First-principles data

We ran r2SCAN+rVV10 on Sn(OH)Br (No. 144) and found that its theoretical electronic band gap is 3.14 eV.

We ran r2SCAN+rVV10 on ordered In$_{0.5}$Ga$_{1.5}$S$_3$ (No. 62) and found that its net spin moment is 0.00 μB per atom.

We ran r2SCAN on CaRuSiO5 (C2/c) and found that its E(lowest non-altermagnetic order) − E(lowest altermagnetic order) is -3.5 meV per magnetic atom.

When the (01-12) surface of Ta2Nb6Ge (R-3) is calculated with r2SCAN, the surface formation energy is 2.32 J/m².

We ran r2SCAN on MgMoO (No. 8) (no spin) and found that its density ρ is 6.52 g/cm3, its cohesive energy is 5.20 eV atom⁻¹ and its D(E$_F$) is 0.268 per eV per atom.

We ran r2SCAN+rVV10 on Ta$_4$SnAs$_5$ (No. 12) and found that its density ρ is 10.70 g/cm3, its energy above the lowest-energy combination of other phases is 47 meV atom⁻¹, its cohesive energy is 5.73 eV atom⁻¹ and its D(E$_F$) is 0.19 per eV per atom.

We ran PBEsol+DMFT at 600 K with a fixed double counting on ScFeAl$_2$ (No. 63) (double counting: fixed, bands: pbesol, kelvin: 600) and found that its spectral weight on magnetic ions normalised to the total at the poorer edge of the DMFT energy gap, assigned 0 if there is no gap or a broad band sets it is 0.00 %.

We ran r2SCAN on MnGa (I41/amd) and found that its modulus of rigidity is 60 GPa and its E is 153 GPa.